Calculated properties

PET-OMat-S (machine-learned potential) predicts that the (101̄0) facet of hexagonal barium nickel germanide (BaNi₂Ge) (#194) (slab thickness = 3.6 Å) has an E_surf of 1.21 J/m2.
GGA-PBEsol gives cubic intermetallic HfCoNiIn (#216) a magnetization M of 0.17 Bohr magnetons per atom.
HSE gives the (001) facet of orthorhombic perovskite SrNbO₃ (slab thickness = 5.7 Å) a WF of 2.46 eV.
GGA-PBEsol predicts that a neutral Ni-on-Pd antisite in IrPdNi2Si2 (P4mm) (24-atom cell, from the pure elements) has a ΔEf of 0.51 eV.
HSE predicts that neutral vanadium on the Mg site (site 2 of 3) in monoclinic magnesium vanadium oxide (Mg₃VO₄) (#13) (32-site supercell) has a theoretical widest DOS gap near the Fermi level EF of 2.905 eV, a theoretical energy separation between the highest filled and lowest empty states of 2.905 eV, a net spin magnetisation per cell of 3 μ_B and a maximum site-projected spin moment of 2.598 μ_B.
HSE gives tetragonal Mg₂La₂Sb₂N (#139) a DOS within ~0.2 eV of EF of 0.277 states/eV per atom.
WC predicts that a V_{P} (q = 0) center (site 2 of 6) in monoclinic indium gallium aluminum phosphide (In₃GaAl₂P₆) (#6) (24-atom host supercell, chemical potentials taken from the elemental phases) (remark: doubtful: it includes the strain energy of another functional's geometry) has a ΔEf of 2.70 eV.
SOGGA predicts that the (001) facet of orthorhombic bismuth aluminum oxide (BiAlO₃) (#54) (slab thickness = 4.9 Å) (remark: doubtful: it includes the strain energy of another functional's geometry) has an E_surf of 0.97 J/m2.
HSE predicts that hexagonal titanium chromium aluminum carbide (Ti₄CrAlC₂) (#187) has a DOS within ~0.4 eV of EF of 0.369 states/eV per atom, a spin polarization P close to the Fermi level of 28.87 % and a maximum site-projected spin moment of 4.284 μ_B.
LDA gives cubic intermetallic CaLaCuGa (#216) a DOS within ~0.2 eV of EF of 0.703 states/eV per atom and a ⟨vF⟩ of 4.311 10⁵ m/s.
SevenNet-l3i5 (machine-learned potential) predicts that the (010) facet of orthorhombic lanthanum nickel silicide (La₃NiSi₃) (#44) (slab thickness = 10.8 Å) has an E_surf of 1.04 J/m2.
HSE predicts that the (010) facet of orthorhombic Pb₃TeO₄I₂ (#38) (slab thickness = 5.7 Å) has an E_surf of 0.32 J/m2.